Simulation summary

* (0001) face of wurtzite-structure ZnO after hydroxylation, carrying 5.6 OH bridges per nm², Cl atom (in Cl3Hf; bonded to Hf, and to Zn of the surface; one of 2 alike) of the adsorbed product of the step O-H* + HfCl4 → O-HfCl3* + HCl, coverage 0.92 per nm²: PBEsol ΔSCF on r2SCAN+rVV10 geometries (remark: not checked against measurements; the slab has an unscreened polarization field; the product may have lower forms) E$_{B}$(Cl 2p3/2) − E$_{B}$(Cl 2p3/2, Cl bonded to Hf in HfCl$_{4}$ gas) -4.15 eV
* conversion of surface-bound cyclo[CCHCHCH(O)CHCH] to cyclo[CCCHCH(O)CHCH] by O adatoms, with OH* as co-product, on Mo(110): optB88-vdW//rev-vdW-DF2 (remark: not checked against measurements) ΔE of reaction with adsorbates at infinite separation 0.56 eV
* bare cobalt(0001), reaction [C5H7O2]* + MoO2Cl2 → Cl* + [C5H7O2]MoO2Cl* at a full inhibitor layer of acetylacetone (enol) (bound by Hacac → C5H7O2* + ½ H2; 2.7 per nm²), 1.47 nm² cell, gas at 10 Pa: transition-state theory on rev-vdW-DF2//r2SCAN+rVV10 (remark: not checked against measurements; a structure isn't fully relaxed; from a constrained structure, not a true saddle; the adsorbed precursor is ionized, so this holds only at about one per cell; with estimated vibrations) log10 of the rate constant from the adsorbed state in s⁻¹ at 400 °C 8.5
* 3C-SiC (F-43m) with Sb on 3.12% of the C sites (1.5×10²¹ cm⁻³), periodic array of neutral dopants, at the undoped r2SCAN lattice, no spin-orbit coupling: TASK on r2SCAN geometries (remark: the same calculation in HSE06 missed its lab check) calculated E$_{g}$(doped) − E$_{g}$(undoped), taken between host-like band edges -0.595 eV
* NH$_{2}$O⁻-mediated Si–N bond breaking in the Si(NHSiH$_{3}$)$_{3}$-NH$_{2}$ cluster model of silicon nitride in water, 3 further explicit waters, etchant at 1 mol/L, associative path: PBE0-D3(BJ)/SMD//B3LYP-D4 (remark: this method missed its lab check; a lower path may exist; ωB97M-V's Si-N barriers are far below those from measured etch rates) Gibbs energy of activation at 25 °C taken as the largest increase from the reactants or any preceding minimum 73.8 kJ mol⁻¹, log10 of the Eyring rate constant per bond (s⁻¹) at 25 °C and 1 M etchant -0.1
* Ruddlesden–Popper (RP) compound Ca$_{4}$Hf$_{3}$O$_{10}$, stress-free: HSE06 on r2SCAN+rVV10 geometries (remark: not checked against measurements; the Ruddlesden-Popper cell can't hold tilts that may lower it) energy relative to 3 perovskite CaHfO3 + 1 rock-salt CaO 228.0 meV per formula unit
* an interstitial O2 molecule in amorphous In2O3, at a site beside a void where it rests at charge 0 as a triplet O2 molecule, with O bonded to no metal, and O bonded to no metal, Fermi level at the conduction band minimum, against O2 gas: HSE06 (relaxed in HSE06) (remark: a learned potential made the glass; not checked against measurements, and a related check on crystals missed; without dispersion; one site in one model; includes a lasting rearrangement of the glass) formation energy at charge -2 1.25 eV
* a-HfO$_{2}$ slab with 6.7 surface OH per nm², reaction Ru(tmm)(CO)3 → Ru(tmm)(CO)2* + CO (Ru(tmm)(CO)3 = tricarbonyl(trimethylenemethane)ruthenium) at a full inhibitor layer of 3-hexyne (bound by hexyne + H* → C6H11*; 2.5 per nm²), less one molecule per cell,, 1.19 nm² cell: ωB97M-V//r2SCAN+rVV10 (remark: not checked against measurements; one patch of a glass that a learned potential made) apparent activation energy relative to the separated reactants 0.92 eV, activation barrier relative to the adsorbed state 1.80 eV, transition-state energy difference between the inhibited and uninhibited surfaces (inhibited − uninhibited, each at its best site) 0.21 eV, reaction energy from the separated reactants to the adsorbed products 0.75 eV, reaction energy to the fully separated products, referenced to the separated reactants 0.83 eV
* gas-phase reaction SiCl(CH3)3 + SiH3OH → Si(CH3)3(OSiH3) + HCl, second reactant: a molecular model of a lone silanol, in its smallest model; surface modeled: silica: ωB97M-V//ωB97X-D3(BJ) (remark: not checked against measurements) molar reaction enthalpy Δ$_{r}$H at T = 298 K -12.6 kJ mol⁻¹, ΔG$_{rxn}$ (100 °C, 1 bar) -10.3 kJ mol⁻¹, ΔG$_{rxn}$ (200 °C, 1 bar) -8.7 kJ mol⁻¹, ΔG$_{rxn}$ (300 °C, 1 bar) -7.1 kJ mol⁻¹, ΔG$_{rxn}$ (400 °C, 1 bar) -5.3 kJ mol⁻¹
* aqueous cleavage of the Si-O bond of Si(C3H7)(OH)2-OSiH3 (a cluster model of a low-k film or a silane's monolayer) by water, 3 further explicit waters, in pure water, associative path: LC-ωPBE-D3(BJ)/SMD//B3LYP-D4 (remark: this method missed its lab check; in ωB97M-V/SMD it lies below a neighboring minimum, so is no barrier from that side) free energy of TS1 with respect to the isolated reactants at 25 °C (Si–O formation with 2 H transfers) 103.5 kJ mol⁻¹
* antipolar orthorhombic (Pbca) ZrO2 with La on 6.25% of the cation sites, Ge on 3.12% of the cation sites and compensating vacancies on 1.56% of the O sites, stress-free, one quasi-random Zr29La2GeO63 cell: r2SCAN+rVV10 CN_eff(O) 3.3, average length of bonds to O 2.137 Å
* gas-phase reaction Mo(cyclo[CH2CHCHCHCHCHCH])(CO)2 + B(OH)(OSiH3)2 → MoH(cyclo[CH2CHCHCHCHCHCH])(OB(OSiH3)2)(CO)2, second reactant: a molecular model of boron's hydroxyl; surface modeled: silica: r2SCAN-D4//ωB97X-D3(BJ) (remark: not checked against measurements) molar reaction enthalpy Δ$_{r}$H at T = 298 K -81.3 kJ mol⁻¹
* Al$_{2}$O$_{3}$ (space group R$\bar{3}$c, #167), slip by 1/3[11-20] on (0001), between atomic planes 0.48 Å apart: LDA on r2SCAN geometries (remark: not checked against measurements; the true top may lie between two points) unstable stacking-fault energy, also relaxed sideways 2585 mJ/m²
* AlCl3 adsorbed on bare WC(0001), ending in W, coverage 1.14 per nm², intact: rev-vdW-DF2 (remark: the same calculation in r2SCAN+rVV10 missed its lab check; at best metastable, as a reacted form is lower in r2SCAN+rVV10) adsorption energy relative to ½ Al$_{2}$Cl$_{6}$ -1.85 eV
* the gas-phase dissociation GaCl(NEt2) → GaCl + NEt2: r2SCAN-D4//ωB97X-D3(BJ) (remark: not checked against measurements) bond dissociation energy D_0 0.83 eV
* wurtzite BeO, C substituting for Be ($\mathrm{C_{Be}}$), charge +2: r2SCAN meta-GGA C off-centering distance d$_{off}$ 0.00 Å